DFT results

DFT (PBEsol) gives orthorhombic K3TaSe3Te in No. 36 an atomic volume of 33.3 Å^3/atom.